Calculated properties

According to HSE06, GaPSZn [Pmm2] has a volume per atom of 20 Å³ per atom.
According to r2SCAN, LiYAg2Sb2 (lithium yttrium silver antimonide) [P-3m1] has a volume per atom of 22 Å³ per atom.